MnNiF4 (space group Cmmm)
functional: DFT (PBEsol)
lattice constant a: 6.697 Å
cell parameter along the b axis: 6.748 Å
length of lattice vector c: 3.157 Å
theoretical density: 4.414 g/cc
average nearest-neighbor distance: 2.022 Å
minimum distance from Ni to its nearest neighbors: 2.000 Å

ordered In₀.₂₅Ga₀.₅Al₀.₂₅As (space group R3m), -1% uniaxial strain along [0001]
functional: DFT (PBE)
lattice constant a: 4.146 Å
length of lattice vector c: 40.23 Å
theoretical density: 4.831 g/cc
average nearest-neighbor distance: 2.494 Å
minimum distance from Al to its nearest neighbors: 2.455 Å
maximum first-shell Al–neighbour separation r_max: 2.512 Å